DFT results

Q: What does vdW-DF3-opt2 give for TiPdPtTe3Se3 (space group R3) (remark: doubtful: it relaxed to a cell whose proportions differ from the given one's by over 8%)?
A: The energy of mixing from Ti2PdTe3Se3 and PdPt2Te3Se3 in the R3 structure is 57.59 meV/atom.